First-principles data

When an Al–C defect pair (Al$_{C}$–C$_{i}$) in diamond (carbon) (energetically preferred configuration in each charge state) is calculated with r2SCAN meta-GGA (remark: the spin is unsure), the lowest principal value of the elastic dipole (positive if it expands the crystal) (charge -1, Fermi level at the valence band top) is 39.2 eV, the middle principal value of the elastic dipole (positive if it expands the crystal) (charge -1, Fermi level at the valence band top) is 45.5 eV and the highest principal value of the elastic dipole (positive if it expands the crystal) (charge -1, Fermi level at the valence band top) is 92.3 eV. When interstitial Ag in alpha-Al2O3 in R-3c (in its lowest form at each charge) is calculated with DD-r²SCAN (remark: the same atoms are lower as another defect; not checked against measurements), the lowest principal value of the elastic dipole (positive if it expands the crystal) (charge +1, Fermi level at the valence band top) is 24.7 eV, the middle principal value of the elastic dipole (positive if it expands the crystal) (charge +1, Fermi level at the valence band top) is 24.7 eV and the highest principal value of the elastic dipole (positive if it expands the crystal) (charge +1, Fermi level at the valence band top) is 42.9 eV. When an In–S defect pair (InGe–SGe) in diamond-cubic germanium (energetically preferred configuration in each charge state) is calculated with DD-r²SCAN, the lowest principal value of the elastic dipole (positive if it expands the crystal) (charge 0) is 2.2 eV, the middle principal value of the elastic dipole (positive if it expands the crystal) (charge 0) is 8.8 eV and the highest principal value of the elastic dipole (positive if it expands the crystal) (charge 0) is 8.8 eV. When Al on Si's site next to a vacancy of C in 3C-SiC in F-43m (in its lowest form at each charge) is calculated with DD-r²SCAN (remark: not checked against measurements), the lowest principal value of the elastic dipole (positive if it expands the crystal) (charge 0) is -2.8 eV, the middle principal value of the elastic dipole (positive if it expands the crystal) (charge 0) is -2.1 eV and the highest principal value of the elastic dipole (positive if it expands the crystal) (charge 0) is 11.4 eV. We ran r2SCAN meta-GGA on an As–Fe defect pair (AsN–FeGa) in wurtzite gallium mononitride (energetically preferred configuration in each charge state) (remark: not checked against measurements) and found that its lowest principal value of the elastic dipole (positive if it expands the crystal) (charge 0) is 19.6 eV, its middle principal value of the elastic dipole (positive if it expands the crystal) (charge 0) is 21.8 eV and its highest principal value of the elastic dipole (positive if it expands the crystal) (charge 0) is 21.8 eV. We ran DD-r²SCAN on an In–Ta defect pair (InHf–TaHf) in monoclinic hafnium(IV) oxide (energetically preferred configuration in each charge state) (remark: the supercell may bias an open shell's anisotropy; not checked against measurements) and found that its lowest principal value of the elastic dipole (positive if it expands the crystal) (charge +1, Fermi level at the valence band top) is -4.1 eV, its middle principal value of the elastic dipole (positive if it expands the crystal) (charge +1, Fermi level at the valence band top) is 0.2 eV and its highest principal value of the elastic dipole (positive if it expands the crystal) (charge +1, Fermi level at the valence band top) is 2.4 eV. We ran r2SCAN meta-GGA on a N–Zr defect pair (NO–ZrSc) in cubic scandium sesquioxide (energetically preferred configuration in each charge state) (remark: not checked against measurements) and found that its lowest principal value of the elastic dipole (positive if it expands the crystal) (charge -2, Fermi level at the valence band top) is 7.8 eV, its middle principal value of the elastic dipole (positive if it expands the crystal) (charge -2, Fermi level at the valence band top) is 11.1 eV and its highest principal value of the elastic dipole (positive if it expands the crystal) (charge -2, Fermi level at the valence band top) is 14.3 eV. When Mg on Ga's site next to Si on Ga's site in beta-Ga2O3 in C2/m (in its lowest form at each charge) is calculated with HSE06 hybrid DFT (remark: not checked against measurements), the lowest principal value of the elastic dipole (positive if it expands the crystal) (charge 0) is -4.2 eV, the middle principal value of the elastic dipole (positive if it expands the crystal) (charge 0) is -2.3 eV and the highest principal value of the elastic dipole (positive if it expands the crystal) (charge 0) is -0.4 eV. When an In–Fe defect pair (In$_{Si}$–Fe$_{i}$) in diamond cubic elemental silicon (energetically preferred configuration in each charge state) is calculated with DD-r²SCAN, the lowest principal value of the elastic dipole (positive if it expands the crystal) (charge 0) is 7.6 eV, the middle principal value of the elastic dipole (positive if it expands the crystal) (charge 0) is 10.2 eV and the highest principal value of the elastic dipole (positive if it expands the crystal) (charge 0) is 10.7 eV. When a Ga–Ga defect pair (GaSi–GaSi) in alpha-quartz silicon(IV) oxide in #154 (energetically preferred configuration in each charge state) is calculated with DD-r²SCAN (remark: the pair may not be bound; not checked against measurements), the lowest principal value of the elastic dipole (positive if it expands the crystal) (charge -2, Fermi level at the valence band top) is 1.5 eV, the middle principal value of the elastic dipole (positive if it expands the crystal) (charge -2, Fermi level at the valence band top) is 3.4 eV and the highest principal value of the elastic dipole (positive if it expands the crystal) (charge -2, Fermi level at the valence band top) is 6.5 eV. When Si on In's site next to a vacancy of P in zinc-blende InP in F-43m (in its lowest form at each charge) is calculated with DD-r²SCAN, the lowest principal value of the elastic dipole (positive if it expands the crystal) (charge +1, Fermi level at the valence band top) is -17.5 eV, the middle principal value of the elastic dipole (positive if it expands the crystal) (charge +1, Fermi level at the valence band top) is -10.8 eV and the highest principal value of the elastic dipole (positive if it expands the crystal) (charge +1, Fermi level at the valence band top) is -1.0 eV. We ran DD-r²SCAN on a N–vacancy defect pair (NSe–VSe) in zincblende zinc monoselenide (energetically preferred configuration in each charge state) (remark: not checked against measurements) and found that its lowest principal value of the elastic dipole (positive if it expands the crystal) (charge +1, Fermi level at the valence band top) is -5.0 eV, its middle principal value of the elastic dipole (positive if it expands the crystal) (charge +1, Fermi level at the valence band top) is -4.9 eV and its highest principal value of the elastic dipole (positive if it expands the crystal) (charge +1, Fermi level at the valence band top) is -1.7 eV.